First-principles data

According to r2SCAN+rVV10, the 193Ir Mössbauer spectrum of C14H20ClIrN2S in P-1 has an Ir isomer shift δ (vs. Ir metal) of -0.33 mm/s.
At the r2SCAN meta-GGA level, the 193Ir Mössbauer spectrum of cubic GaIrTi6 in Pm-3 shows an Ir isomer shift δ (vs. Ir metal) of 1.82 mm/s and an Ir Mössbauer ΔEQ of 0.00 mm/s.
At the r2SCAN meta-GGA level, the 193Ir Mössbauer spectrum of tetragonal AlIrNbNi in I-4m2 shows an Ir isomer shift δ (vs. Ir metal) of 1.20 mm/s.
According to r2SCAN meta-GGA, the 193Ir Mössbauer spectrum of VCoRuIr in Pmmm has an Ir isomer shift δ (vs. Ir metal) of 1.52 mm/s.
At the r2SCAN+rVV10 level, the 193Ir Mössbauer spectrum of monoclinic IrLa4SSe2 in P2/m shows an Ir isomer shift δ (vs. Ir metal) of 3.69 mm/s.
At the r2SCAN meta-GGA level, the 193Ir Mössbauer spectrum of tetragonal AgCCa2Ir in P4/mmm shows an Ir isomer shift δ (vs. Ir metal) of 1.69 mm/s.
At the r2SCAN meta-GGA level, the 193Ir Mössbauer spectrum of tetragonal Al6CaIr in P4/mmm shows an Ir isomer shift δ (vs. Ir metal) of 1.17 mm/s.
According to r2SCAN meta-GGA, the 193Ir Mössbauer spectrum of monoclinic In3Ir2Sr2 in C2/m has an Ir isomer shift δ (vs. Ir metal) of 0.02 mm/s.
At the r2SCAN meta-GGA level, the 193Ir Mössbauer spectrum of cubic Ho4InIr in F-43m shows an Ir isomer shift δ (vs. Ir metal) of 2.64 mm/s.
At the r2SCAN meta-GGA level, the 193Ir Mössbauer spectrum of cubic IrNb2Zr in F-43m shows an Ir isomer shift δ (vs. Ir metal) of 1.40 mm/s and an Ir Mössbauer ΔEQ of 0.00 mm/s.
According to r2SCAN meta-GGA, the 193Ir Mössbauer spectrum of tetragonal Ir4MgSnZn2 in P4/mmm has an Ir isomer shift δ (vs. Ir metal) of -1.14 mm/s.
According to r2SCAN meta-GGA, the 193Ir Mössbauer spectrum of Sc7Ir2Se2 in Imm2 has an Ir isomer shift δ (vs. Ir metal) of 2.61 mm/s.
According to r2SCAN meta-GGA, the 193Ir Mössbauer spectrum of Mg3RuIr2Sn3 in P-62m has an Ir isomer shift δ (vs. Ir metal) of -0.20 mm/s.
According to r2SCAN+rVV10, the 193Ir Mössbauer spectrum of rhombohedral Br12IrTb7 in R-3 has an Ir isomer shift δ (vs. Ir metal) of 3.58 mm/s.
At the r2SCAN meta-GGA level, the 193Ir Mössbauer spectrum of tetragonal Cu2IrZn5 in I4/mmm shows an Ir isomer shift δ (vs. Ir metal) of -0.77 mm/s.
At the r2SCAN meta-GGA level, the 193Ir Mössbauer spectrum of trigonal AgCs2H6Ir in P-3m1 shows an Ir isomer shift δ (vs. Ir metal) of 0.09 mm/s.